DFT results

HSE06 run on baddeleyite-type hafnium(IV) oxide, complex of a native O interstitial and Hf-site Nb, charge -2, spin 1/2, about C1 symmetry, nucleus: Hf with 8 O at 2.07 to 2.53 Å, 3.37 Å from the atom with the most spin (remark: hardly checked against measurements for such a metal; the isotropic part lacks core polarization) finished: principal ¹⁷⁷Hf hyperfine value (smallest in size) = 20.1 MHz, principal ¹⁷⁷Hf hyperfine value (middle in size) = 21.2 MHz, principal ¹⁷⁷Hf hyperfine value (largest in size) = 21.5 MHz